DFT results

BaMgF4 [Cmcm] by rev-vdW-DF2 (remark: doubtful: it includes the strain energy of another functional's geometry) → heat of formation -3.9 eV atom⁻¹